First-principles data

Compound	Space group	Method	E_onset (direct absorption, α = 1/μm) [eV]	Calculated absorption onset relative to the band gap [eV]	E_onset (direct absorption, α = 10/μm) [eV]	Direct absorption coefficient at 589 nm [per μm]	η_max of an ideal 0.5 μm thick solar cell (direct transitions only) [%]
Cr1 Cu1 F6 K1	No. 14	r2SCAN+U shifted to the HSE06 gap	4.11	0.00	4.73	0.00	0.0